Simulation summary

SnGeO4 (space group #13), temperature: 300, bands: hse06, carriers: electrons, doping: 19 | perturbation theory (r2SCAN) | high-frequency dielectric constant used as input to AMSET: 4.2
TlBi3 (space group R-3m) | r2SCAN+rVV10 | bulk modulus B: 47 GPa
Ru16Ge7Si9 (space group #146) | HSE06 hybrid DFT | calculated minimum direct energy gap: 0.73 eV
Hf2InC MAX phase (space group P63/mmc) | r2SCAN meta-GGA | shear elastic modulus: 102 GPa | modulus of elasticity: 245 GPa
SrLaNiH5 (space group #14) | r2SCAN meta-GGA | bulk modulus B: 43 GPa
La2Si2As2P3H (space group #4), (102) facet | r2SCAN meta-GGA | ionization energy: 4.4 eV
TlTiVO5 (space group #19) | r2SCAN+U | shear elastic modulus: 29 GPa | modulus of elasticity: 77 GPa
LaY2Pt3Sb3 (space group P3m1) | r2SCAN meta-GGA | shear elastic modulus: 45 GPa | modulus of elasticity: 117 GPa
BiGeAsO6 (space group #149), (11-22) facet | r2SCAN meta-GGA | surface formation energy: 0.8 J/m²
CuMg2AlTe4 (space group #82) | r2SCAN+rVV10 | volume: 30 A^3/atom
CaTa3ON5 (space group #1) | r2SCAN meta-GGA | magnetic moment: 0.0 μB per atom
Ni3P2 (space group #12) | r2SCAN meta-GGA | shear elastic modulus: 70 GPa | modulus of elasticity: 185 GPa
HfTaN (space group #129) | the bands' velocities (r2SCAN, with PBEsol's spin-orbit correction) | plasma frequency (r2SCAN, with any SOC correction): 4.80 eV
AgGaAl2 (space group R-3m) | r2SCAN+rVV10 | bulk modulus B: 91 GPa
TiBe2C2 (space group #164) | optB86b-vdW | volume: 8 A^3/atom
Li3W2O7 (space group #36) | r2SCAN+rVV10 | shear elastic modulus: 73 GPa | modulus of elasticity: 177 GPa
MnCo3 (space group I4/mmm) | r2SCAN meta-GGA | bulk modulus B: 185 GPa
PdGa2Te4 (space group #87), (101) facet | r2SCAN meta-GGA | ionization energy: 5.5 eV
Hf4TiO5 (space group #157) | r2SCAN+U | volume: 12 A^3/atom
KZnAs (space group #187) | r2SCAN+rVV10 | enthalpy of formation: -0.6 eV/atom
Sr2CuTaO6 (space group #12) | r2SCAN+U with independent particles and r2SCAN+U's gap, where absorption reaches 1 per μm (remark: by direct transitions alone, 0.13 eV above the indirect gap) | threshold energy hν for an absorption coefficient of 1 per micron: 1.40 eV
NaCaLa6Al12Th8Si12O20 (space group #166) | r2SCAN, with independent particles | extinction coefficient κ of the film at a wavelength of 365 nm: 2.22 | optical constant n of the film at a wavelength of 365 nm: 3.13
TbFe6Ge4 (space group #166) | r2SCAN meta-GGA | volume: 14 A^3/atom
LiSc2O3 (space group #65) | r2SCAN with the coupling to phonons | γ (r2SCAN, with SOC correction if any): 4.52 mJ/(mol K²)